[r²SCAN] VTiGe2Si2(110) surface in F222, #22, 4.2 Å thick film: workfunction = 4.59 eV
[PET-MAD-S 1.6 (machine-learned potential)] Ga2In2SbAs3 in Pm, #6: longitudinal sound speed in the polycrystalline material = 4.130 km s⁻¹, transverse acoustic velocity v_T in polycrystalline form = 2.308 km s⁻¹, elastic Debye temperature θ_D = 254.4 K
[GGA-PBEsol] TiZr2HfN2(010) surface in Amm2, #38, 7.6 Å thick film: D(E) averaged from about 0.2 eV below to about 0.2 eV above E_F = 0.894 states/eV per atom
[GGA-PBE] Zn5MnSe6 in Pmm2, #25: largest atomic spin magnetic moment = 4.158 μB
[PW91] Ir2CoPdSi8 in Cmmm, #65, Pt_Ir, substituted fraction x = 1/4 (remark: doubtful: it includes the strain energy of another functional's geometry): substitution energy = 0.16 eV
[PET-MAD-S 1.6 (machine-learned potential)] AlCuAg(11-20) surface in R3m, #160, 7.2 Å thick film: specific surface energy = 1.12 J/m^2
[HSE06@PBE] LaTaO4 in P2/c, (010) surface, 5.7 Å film: calculated minimum direct band gap = 6.377 eV
[r²SCAN] Rh2WTi(110) surface in P4/mmm, #123, 3.9 Å thick film (remark: doubtful): D(E) averaged from about 0.2 eV below to about 0.2 eV above E_F = 0.520 states/eV per atom
[GGA-PBEsol] Co4GeSi3 in R3, #146, Zn_Co (next to 6 Co, 1 Ge and 6 Si), substituted fraction x = 1/16: substitution energy = 2.35 eV
[GGA-PBEsol] LiC in Immm, #71: calculated largest eigenvalue gap in the neighborhood of the Fermi level = 3.146 eV, calculated gap between the highest occupied and lowest unoccupied levels = 3.146 eV
[MACE-MPA-0 (machine-learned potential)] MnCoB4 in Pmm2 (remark: doubtful: it relaxed to a cell whose proportions differ from the given one's by over 8%): bulk elastic modulus = 226 GPa
[DFT-LDA] HfCdCl6 in R3, #146, two-dimensional (2D) nanosheet, 1 monolayer: calculated minimum direct band gap = 3.567 eV
[r²SCAN+SOC] BaSrSi4 in C2221, (110) surface, 13.3 Å film (remark: doubtful: it includes the strain energy of another functional's geometry): specific surface energy = 0.89 J/m^2
[PBE+D3(BJ)] Cd3SeTe2(100) surface in I-4m2, #119, 6.7 Å thick film (remark: doubtful: it includes the strain energy of another functional's geometry): specific surface energy = 0.42 J/m^2
[GGA-PBEsol] GeBiScTe4, sheet: calculated largest eigenvalue gap in the neighborhood of the Fermi level = 0.888 eV, calculated gap between the highest occupied and lowest unoccupied levels = 0.888 eV
[vdW-DF2] NiAg, (110) film, about 8 Å thick, with Li for the outermost Ag: magnetization M = 0.22 μB per atom